{"formula": "Na3MnH8", "sg": "I-42m", "xc": "r²SCAN", "magnetic moment [μ_B/atom]": 0.00}
{"formula": "Ce₅Mn₂B₆", "sg": "R3̄m, #166", "xc": "r²SCAN", "magnetic moment [μ_B/atom]": 0.00}
{"formula": "Cs₂CuPu₃O₁₂", "sg": "C2/m, #12", "xc": "r²SCAN", "magnetic moment [μ_B/atom]": 0.00}
{"formula": "Cu₆OF₁₁", "sg": "P1, #1", "xc": "r²SCAN", "magnetic moment [μ_B/atom]": 0.00}